Simulation summary

Bi2GaAsTe6 (#156) by r2SCAN+rVV10 → compression modulus 30 GPa
SrPt2Ge2 (#14) by r²SCAN → compression modulus 110 GPa
Ti5Ge3 (#193) by r²SCAN → compression modulus 139 GPa
Co6Ni9Ga (R-3m) by r²SCAN → compression modulus 209 GPa
Pt4AsS7 (P2/m) by r²SCAN → compression modulus 59 GPa
PbSn7O16 (#3) by r2SCAN+rVV10 → compression modulus 194 GPa
ScCu3Al2 (#194) by r²SCAN → compression modulus 118 GPa
In2P12N21 (#12) by r²SCAN → compression modulus 81 GPa